When NbTaSi2 [Pmm2] is calculated with GGA-PBE, the D(E) averaged from about 0.2 eV below to about 0.2 eV above E$_{F}$ is 0.395 states/eV per atom and the ⟨v$_{F}$⟩ is 6.587 10⁵ m/s. When GaAlP2 [R3m] (+3.6% shear strain between [0001] and [1-100]) is calculated with PET-OMat-S (machine-learned potential), the energy difference ΔE with respect to the unstrained lattice is 3.242 meV per atom and the τ is 1.346 GPa. When trigonal Ga$_{2}$InN$_{3}$ [No. 156] is calculated with GGA-PBEsol, the average volume per atom is 12.7 Å³ per atom. We ran GGA-PBEsol on orthorhombic Mn$_{3}$Co$_{3}$Ga$_{2}$N$_{2}$ [No. 47] and found that its D(E) averaged from about 0.2 eV below to about 0.2 eV above E$_{F}$ is 0.864 states/eV per atom, its degree of spin polarisation around E$_{F}$ is -3.99 % and its maximum local spin moment is 1.048 μ_B.